With r²SCAN+rVV10, we obtain for an N atom (bonded to 3 Si, and to Si of the surface) of intact adsorbed trisilylamine on adsorbate-free (111) surface of CoSi2 with Si/Co/Si as its top three atomic layers (adsorption density 0.91 nm⁻²) (remark: at best metastable, as a reacted form is lower) an internuclear distance of the nitrogen-silicon bond of 1.82 angstrom, a length of the N-Si bond to the substrate of 2.04 angstrom and a vertical position with respect to the top non-H surface atom prior to adsorption of 2.2 angstrom.
With RPBE at r²SCAN's lattice, we obtain for nitrogen on the oxygen site in zircon-type hafnium(IV) silicate (charge state 0, Cs symmetry) a N-Si bond distance at the defect site of 1.703 angstrom.
Calculations on the nitrogen-arsenic pair (N_O–As_Si) in alpha-quartz silicon(IV) oxide (charge state +1, C1 symmetry) with PBEsol at r²SCAN's lattice yield a N-Si bond distance at the defect site of 1.758 angstrom.
Calculations on the silicon-nitrogen pair (Si_In–N_O) in bixbyite diindium trioxide [Ia-3, #206] (charge state 0, C1 symmetry) with r2SCAN (remark: the structure may be metastable in r2SCAN) yield a N-Si bond distance at the defect site of 1.723 angstrom, a mean separation of the defect's silicon atom from 3 neighbouring oxygen atoms of 1.714 angstrom and a total spin magnetic moment of 0 μB.
With r²SCAN+rVV10, we obtain for a surface N atom (bonded to 2 Si, and to Al of the adsorbate; level with the adsorbate-free surface's top heavy atom; one of 2 alike) beside reacted AlMe2Cl (split into CH3Al (on N), CH3 (on Si) and Cl (on Si)) on clean β-Si3N4(10-10) surface (adsorption density 0.76 nm⁻²) (remark: other products may be lower) an internuclear distance of the nitrogen-silicon bond of 1.69 angstrom and a d(N–Al_ads) of 1.84 angstrom.
Calculations on an N atom (bonded to 3 Si, and to W of the surface) of intact adsorbed trisilylamine on bare (110)-oriented tungsten surface (adsorption density 0.88 nm⁻²) with r²SCAN+rVV10 (remark: partly dissociated, with a bond stretched by over 18%; at best metastable, as a reacted form is lower) yield an internuclear distance of the nitrogen-silicon bond of 1.83 angstrom, a length of the N-W bond to the substrate of 2.26 angstrom and a vertical position with respect to the top non-H surface atom prior to adsorption of 2.2 angstrom.
Calculations on the nitrogen-chlorine pair (N_i–Cl_C) in 4H-carborundum (4H polytype, charge state -1, point group Cs) with PBEsol at r²SCAN's lattice (remark: further local modes may be missing) yield a shortest N–Si bond length at the defect of 1.771 angstrom.